We ran LDA on Ta3NbMo2C6 (space group P3m1) and found that its ΔEf is -0.4 eV/atom.
We ran r²SCAN+D3(BJ) on SrTa2S6 (space group P-31m) (remark: doubtful: it includes the strain energy of another functional's geometry) and found that its ΔEf is -1.5 eV/atom.
We ran PBEsol on ordered Hf0.75Ti0.25C (space group Cmmm) and found that its ΔEf is -0.9 eV/atom.
We ran HSE06 on SnGe2Si6C (space group Cm) and found that its ΔEf is 0.2 eV/atom.
We ran r²SCAN+D3(BJ) on SiGeBi2Se6 (space group P31m) and found that its ΔEf is -0.4 eV/atom.
We ran optB88-vdW on SrPbSn2O6 (space group R3) and found that its ΔEf is -2.1 eV/atom.
When B5PAsSb3 (space group R3m) is calculated with SCAN+rVV10 (remark: doubtful: it includes the strain energy of another functional's geometry), the ΔEf is 0.2 eV/atom.
We ran PET-OMat-S (machine-learned potential) on Hf3Si (space group Pm-3m) and found that its ΔEf is -0.3 eV/atom.
When TiIrGe (space group P6_3/mmc) is calculated with LDA (remark: doubtful: it includes the strain energy of another functional's geometry), the ΔEf is -0.7 eV/atom.
We ran r²SCAN+rVV10 on VMoSe4 (space group P-6m2) and found that its ΔEf is -0.8 eV/atom.
When AgZnInTe2Se (space group P1) is calculated with r²SCAN+D4+SOC (remark: doubtful: it includes the strain energy of another functional's geometry), the ΔEf is -0.5 eV/atom.
We ran PET-OMat-S (machine-learned potential) on TlCu3Se2 (space group C2/m) and found that its ΔEf is -0.2 eV/atom.
We ran r²SCAN+D3(BJ) on BiSbAlS4Cl (space group Cm) and found that its ΔEf is -0.9 eV/atom.
We ran HSE06 on Y2ZrC3 (space group I4/mmm) and found that its ΔEf is -0.2 eV/atom.
When AlBAs2 (space group Pmn2_1) is calculated with PBEsol, the ΔEf is 0.0 eV/atom.
When PbMgSe2 (space group R3m) is calculated with r²SCAN+rVV10, the ΔEf is -1.0 eV/atom.